First-principles data

optB88-vdW predicts that Ag2SnAsSe4 (P1) has a DOS within ~0.4 eV of E<sub>F</sub> of 0.390 states/eV per atom.
AM05 gives intermetallic Mn<sub>4</sub>Fe<sub>2</sub>AlGa (Pmmm) (SL with (m, n) = (1, 1)) (remark: doubtful: it includes the strain energy of another functional's geometry) a formation energy of -0.07 eV atom⁻¹.
r²SCAN predicts that the iron nickel carbide Fe<sub>3</sub>Ni<sub>3</sub>C<sub>2</sub> (P321) (SL with (m, n) = (1, 1)) (remark: doubtful) has a formation energy of 0.14 eV atom⁻¹.
r2SCAN0 predicts that Sr4SeSTe2 (Pmm2) has a calculated electronic band gap of 3.42 eV.